Compound & Space group & Method & Energy separation between the two highest valence bands [eV] \\
\hline
Rb2NaTlBr4 & P2/m & r2SCAN+rVV10 & 0.91 \\
C5H7ClN2O3S & P21/c & r2SCAN+rVV10 & 0.00 \\
La2O4Pr2Se3 & Amm2, no. 38 & r2SCAN & 0.00 \\
Ba2F18Zn7 & P-1, no. 2 & r2SCAN & 0.00 \\
Li2SO4·H2O & P21 & r2SCAN & 0.00 \\
FrRbH2Cl4 & I422 & r2SCAN+rVV10 & 0.00 \\
Cs4ZnBi2 & C2221 & r2SCAN+rVV10 & 0.24 \\
Li2NbO4Ta & P-6m2, no. 187 & r2SCAN & 0.29 \\
BiIn2Se4 & P4/nnc, no. 126 & r2SCAN+rVV10 & 0.00 \\
niobium oxynitride & P2_1/m, no. 11 & r2SCAN & 0.19 \\
C11H15NO5 & P-1, no. 2 & r2SCAN+rVV10 & 0.42 \\
strontium lutetium oxide & Fd-3m, no. 227 & r2SCAN & 0.00 \\
BiFO3Te & Pca2_1, no. 29 & r2SCAN & 0.03 \\
Cd2Mg2SeTe3 & C2, no. 5 & r2SCAN+rVV10 & 0.01 \\
KLaS4Ti & P2_1/m, no. 11 & r2SCAN+rVV10 & 0.06 \\
F6InNa2Tl & R3, no. 146 & r2SCAN & 1.74 \\